{"compound": "Mg2CdZnS4 (magnesium cadmium zinc sulfide)", "space_group": "I-42m, no. 121", "method": "HSE06", "magnetic moment [Bohr magnetons per atom]": 0.00}
{"compound": "α-O7P2Sn2", "method": "HSE06", "magnetic moment [Bohr magnetons per atom]": 0.00}
{"compound": "Ag3PTe4", "space_group": "Pmn21", "system": "(010) surface", "method": "r2SCAN+rVV10", "semilocal electron affinity χ = E_vac − EC [eV]": 4.62, "depth of the valence band maximum below the vacuum level in semilocal DFT [eV]": 4.79}
{"compound": "CeNiCu", "space_group": "C2/m", "method": "r2SCAN", "V/N [A^3/atom]": 17.5}